First-principles data

hexagonal Ge₃Sc₅ (#193), Hf(Sc) (8-fold site), site fraction 1/20 / optB88-vdW / DOS within ~0.4 eV of E_F 0.704 states/eV per atom
monoclinic Ge₂NiPd₂V (#11) / optPBE-vdW (remark: doubtful: it includes the strain energy of another functional's geometry) / ΔH_f -0.29 eV atom⁻¹
Ti2Sn3S4Se6 (Cm), sheet, 1 layer / r2SCAN+D3(BJ) / cleavage energy E_cl 0.33 J/m2
rhombohedral germanium diiodide (GeI₂) (#166), two-dimensional (2D) nanosheet, 1-layer slab / r2SCAN+rVV10 / ionization potential 6.02 eV
monoclinic AuBr₂Cl₂Na₅ (#12) / SOGGA / harmonic mean of the directional hole effective masses 1.197 m_0 / ΔH_mix relative to Na₅AuCl₄ (C2/m) and Na₅AuBr₄ (C2/m) 2.864 meV atom⁻¹
Ti2NbSb, (110) film, about 10 Å thick (on the ordered crystal's own axes), with Bi for the outermost Sb / r2SCAN / work function 4.18 eV
orthorhombic SeSr₃Te₂ (001) surface (#71), t_film = 13.8 Å / HSE06 / average nearest-neighbor distance ⟨d_NN⟩ 3.187 Å / film thickness (nucleus to nucleus) 11.81 Å / shortest nearest-neighbor distance 3.042 Å
ZrZn3 (P63/mmc), Sc substituting for Zr, 1 in 6 / optB88-vdW / DOS within ~0.4 eV of E_F 0.413 states/eV per atom
monoclinic BiHO₆Se₂ (#9), two-dimensional (2D) nanosheet, 3 ML / HSE06+D3 / theoretical smallest valence-to-conduction band gap at the same k-point 4.641 eV
Pb3SnO6 (R-3), Bi substituting for Sn, 1 in 4 / PBEsol / energy of substitution 2.23 eV
orthorhombic Al₃Co₄Ga (#47) / r2SCAN / a-axis lattice constant 2.830 Å / cell parameter along the b axis 3.994 Å / unit-cell parameter c 7.991 Å / crystal density 7.104 g/cm^3 / average nearest-neighbor distance ⟨d_NN⟩ 2.443 Å / average bond length from Ga to its 8 closest atoms 2.449 Å
monoclinic CuInY₄ (010) surface (#11), t_film = 3.5 Å / r2SCAN / average nearest-neighbor distance ⟨d_NN⟩ 2.809 Å / film thickness (nucleus to nucleus) 3.102 Å / shortest nearest-neighbor distance 2.652 Å